Computed values

According to r2SCAN, a pair made of a F interstitial defect and a substitutional P impurity at the N site (F_i–P_N) in wurtzite GaN [P63mc, No. 186] (charge +1, Cs symmetry, local vibrational mode: the 4th highest of 4, shared by the defect's F and P, in a phonon gap) (remark: its lab check passed, but had no case like this) has a harmonic wavenumber of 406 cm-1.

According to r²SCAN+rVV10, the etch step (*C)3CF + HF(g) → (*C)2CF2 + *CH (HF breaking the C-C back bond) on fully F-terminated diamond(111) (1 ML, one F per top-layer C) (0.88 nm² slab model) has a zero-point correction to the activation barrier (from the adsorbed state) of -0.01 eV, a zero-point correction to the transition-state energy (relative to the separated reactants) of 0.02 eV, a zero-point correction to the adsorption energy before reaction of 0.03 eV and a zero-point correction to the reaction energy (from the separated reactants to the product) of 0.21 eV.

According to rev-vdW-DF2, an ordered monolayer of the alcohol C18H38O (R-OH → RO* + H*, R = octadecyl, H* on a surface anion) on clean AlN(10-10) (remark: this kind of calculation missed its lab check) has a packing density with the lowest energy per molecule (out of 2.59, 3.24 and 4.32) of 4.32 molecules/nm².

At the r²SCAN with HSE06 band edges level, Bi on Al's site in InAl3P4 [P-43m] (an ordered alloy) (remark: spin-orbit coupling matters here, and is left out; the host's gap may be too narrow) shows a transition level above valence band (+2/+1) of 0.54 eV, a transition level below conduction band (+2/+1) of 1.87 eV, a transition level above valence band (+1/0) of 1.16 eV and a transition level below conduction band (+1/0) of 1.24 eV.